{"compound": "Cd3 Mg1 O4", "space_group": "Cmmm, no. 65", "system": "Immm ordered phase", "method": "r2SCAN+D4", "ΔE vs. Cmmm order [meV atom⁻¹]": 0.000}